compound & symmetry & system & functional & result \\
\hline
Cu2ZnSnS2Te2 & Fmm2 & - & DFT-r2SCAN & a-axis lattice constant 8.076 Å; b-axis lattice constant 8.232 Å; cell parameter along the c axis 11.56 Å; crystallographic density Dx 5.450 g/cm³; mean nearest-neighbor separation 2.418 Å; minimum distance from Zn to its nearest neighbors 2.393 Å \\
Nb₄C₂SiSn & P-6m2 & constrained to the Hf₄C₂SiSn lattice & r2SCAN-L & DOS near EF (about ±0.2 eV) 0.556 states/eV per atom \\
RhTeS₂ & C2/m & (001) in-plane biaxial strain of +2.4% & PET-OMat-S (machine-learned potential) & volume per atom 22.1 Å³ per atom \\
Li₄OBrI & I4mm & - & DFT-PBEsol & effective mass of electrons 0.41 m₀ \\
IrAg₇ & Fm-3m & (001) in-plane biaxial strain of +3% & DFT-HSE06 & softest optical mode frequency at q = 0 (negative if unstable) 56.60 1/cm \\
Sr₄Sb₂O & I4mm & (001) in-plane biaxial strain of +1.2% & BLYP & calculated direct band gap 1.268 eV \\
CoIr₃Ge₄ & Pm & - & DFT (LDA) & DOS near EF (about ±0.4 eV) 0.622 states/eV per atom \\
MgZrRhAl & F-43m & - & DFT-HSE06 & calculated direct band gap 1.660 eV; harmonic mean of the directional hole effective masses 0.731 m₀ \\
TaNbPt₄Al₆ & I4/mmm & - & DFT-PBEsol & volume per atom 15.1 Å³ per atom \\
VSn & I4/mmm & - & DFT-PBEsol & DOS near EF (about ±0.4 eV) 0.722 states/eV per atom \\
Mo₂WAl & P4/mmm & constrained to the Ti₂WAl lattice & MS2 & DOS near EF (about ±0.2 eV) 1.263 states/eV per atom; ⟨vF⟩ 2.480 10⁵ m/s \\
La₂Cu₂GeGa & P-6m2 & - & DFT-PBEsol & stiffness matrix element C33 80.82 GPa; stiffness matrix element C44 31.42 GPa; free-carrier plasma energy averaged over all directions 3.151 eV; in-plane Drude plasma frequency 3.558 eV; Drude ħω_p (c-axis component) 2.115 eV; ρ0λ averaged over transport directions 16.49 10⁻¹⁶ Ω m² \\
Ti₃TaC & Pm-3m & - & DFT-PBEsol & calculated bandgap 0.00 eV \\
BaSrMo₂O₈ & Pm & (100) in-plane biaxial strain of +1.6% & DFT-HSE06 & volume per atom 17.0 Å³ per atom \\
VPd2Au & P4/mmm & +1.5% uniaxial strain along [100], other dimensions held & DFT-r2SCAN & mean nearest-neighbor separation 2.680 Å; minimum distance from Au to its nearest neighbors 2.762 Å; first-shell Au bond distance (max.) 2.929 Å \\
La₃YIn₂Se₃S₃ & Cm & - & DFT-r2SCAN & volume per atom 27.6 Å³ per atom \\